{"compound": "Ge2N2O", "space_group": "Cmc21", "method": "PBE", "min. optical phonon freq. at Γ (imag. as negative) [1/cm]": 136.2, "⟨ε∞⟩": 4.145, "orientationally averaged refractive index in the long-wavelength limit": 2.036, "measured": "Ge2N2O (phase not stated): refractive index = 1.8 (film, GeO2 layer nitrided by long ammonia anneal)"}
{"compound": "NiCuAl2", "space_group": "P4/mmm", "system": "+3% uniaxial strain along [001], other dimensions held", "method": "PET-OMat-S (machine-learned potential)", "min. optical phonon freq. at Γ (imag. as negative) [1/cm]": 133.3}
{"compound": "ordered Mg0.5Cd0.5F2", "space_group": "No. 65", "method": "LDA", "min. optical phonon freq. at Γ (imag. as negative) [1/cm]": -39.45}
{"compound": "BaCd2P2", "space_group": "No. 164", "method": "PBE", "min. optical phonon freq. at Γ (imag. as negative) [1/cm]": 67.29}
{"compound": "ordered Ge0.25Si0.75", "space_group": "No. 156", "method": "SevenNet-0 (machine-learned potential)", "min. optical phonon freq. at Γ (imag. as negative) [1/cm]": 114.8}
{"compound": "trigonal Te", "space_group": "P3121", "system": "-0.75% biaxial strain in the (10-10) plane", "method": "PBEsol", "min. optical phonon freq. at Γ (imag. as negative) [1/cm]": 78.56}
{"compound": "hafnium silicon telluride", "space_group": "No. 129", "method": "PBE+D3(BJ)", "min. optical phonon freq. at Γ (imag. as negative) [1/cm]": 70.60}
{"compound": "Cs2FI", "space_group": "No. 166", "system": "1.5 GPa", "method": "PBE", "min. optical phonon freq. at Γ (imag. as negative) [1/cm]": 48.96, "⟨ε∞⟩": 2.868}
{"compound": "BeCdNCl", "space_group": "No. 156", "system": "10 GPa", "method": "PET-OMAD-S (machine-learned potential)", "min. optical phonon freq. at Γ (imag. as negative) [1/cm]": 97.79}
{"compound": "hexagonal close-packed titanium", "system": "uniaxial strain ∥ [0001]: +2.25%, transverse dimensions constant", "method": "PBE", "min. optical phonon freq. at Γ (imag. as negative) [1/cm]": 128.8}
{"compound": "gallium monoselenide", "system": "sheet", "method": "r²SCAN", "min. optical phonon freq. at Γ (imag. as negative) [1/cm]": 58.66}
{"compound": "GaAl3Sb2As2", "space_group": "Pm", "system": "-1% uniaxial strain along [010]", "method": "PBEsol", "min. optical phonon freq. at Γ (imag. as negative) [1/cm]": 47.13}
{"compound": "InAlN2", "space_group": "P3m1", "method": "PBE+D3(BJ)", "min. optical phonon freq. at Γ (imag. as negative) [1/cm]": 142.2}
{"compound": "HfTi3Se8", "space_group": "Cmmm", "method": "MACE-MPA-0 (machine-learned potential)", "min. optical phonon freq. at Γ (imag. as negative) [1/cm]": -53.95}
{"compound": "GaAl2Sb3", "space_group": "No. 156", "method": "SevenNet-0+D3(BJ) (machine-learned potential)", "min. optical phonon freq. at Γ (imag. as negative) [1/cm]": 44.66}
{"compound": "Zn2Ga2C3", "space_group": "R3m", "method": "PET-OMat-S (machine-learned potential)", "min. optical phonon freq. at Γ (imag. as negative) [1/cm]": 78.64}
{"compound": "MgCoTi2O6", "space_group": "No. 146", "method": "rigid-ion Morse (force field)", "min. optical phonon freq. at Γ (imag. as negative) [1/cm]": 166.5}
{"compound": "Au2PdIn", "space_group": "P4/mmm", "system": "-2% biaxial strain in the (001) plane", "method": "PBEsol", "min. optical phonon freq. at Γ (imag. as negative) [1/cm]": 69.37}
{"compound": "half-Heusler yttrium platinum bismuth", "method": "PBEsol", "min. optical phonon freq. at Γ (imag. as negative) [1/cm]": 116.8}
{"compound": "YAlO3", "space_group": "R32", "method": "MACE-MPA-0+D3(BJ) (machine-learned potential)", "min. optical phonon freq. at Γ (imag. as negative) [1/cm]": 129.4}
{"compound": "SnBi2Se2Te2", "space_group": "No. 160", "method": "LDA", "min. optical phonon freq. at Γ (imag. as negative) [1/cm]": 38.21}
{"compound": "Hf2CN", "space_group": "No. 123", "system": "(001) in-plane biaxial strain of -0.8%", "method": "PBEsol", "min. optical phonon freq. at Γ (imag. as negative) [1/cm]": 160.2}
{"compound": "BaSnS3", "space_group": "P63/mmc", "method": "PBE", "min. optical phonon freq. at Γ (imag. as negative) [1/cm]": -67.34}
{"compound": "nitratine (nitrate of soda)", "system": "6 GPa", "method": "PBEsol", "min. optical phonon freq. at Γ (imag. as negative) [1/cm]": 17.16}
{"compound": "ZnSiO3", "space_group": "C2/m", "method": "MACE-MPA-0 (machine-learned potential)", "min. optical phonon freq. at Γ (imag. as negative) [1/cm]": 121.5}
{"compound": "ordered Sn0.125Ge0.125Si0.75", "space_group": "No. 111", "system": "0.5 GPa", "method": "PBE", "min. optical phonon freq. at Γ (imag. as negative) [1/cm]": 79.19}
{"compound": "TiPtSi", "space_group": "No. 62", "system": "(001) in-plane biaxial strain of -4.5%", "method": "r²SCAN", "min. optical phonon freq. at Γ (imag. as negative) [1/cm]": 88.37}
{"compound": "BiGaSeTe2", "space_group": "No. 160", "method": "PET-OMat-S+D3(BJ) (machine-learned potential)", "min. optical phonon freq. at Γ (imag. as negative) [1/cm]": 27.14}
{"compound": "Th2Zn", "space_group": "No. 140", "method": "PBEsol", "min. optical phonon freq. at Γ (imag. as negative) [1/cm]": 46.63}
{"compound": "alpha′-Ag3In", "method": "PBE", "min. optical phonon freq. at Γ (imag. as negative) [1/cm]": 85.01}
{"compound": "lead monoselenide", "system": "sheet, -2% in-plane biaxial strain", "method": "MACE-MPA-0 (machine-learned potential)", "min. optical phonon freq. at Γ (imag. as negative) [1/cm]": 32.58}
{"compound": "open-framework elemental silicon (Si24)", "system": "(001) in-plane biaxial strain of -2.25%, no out-of-plane cell relaxation", "method": "SCC-DFTB (tight binding)", "min. optical phonon freq. at Γ (imag. as negative) [1/cm]": 57.87}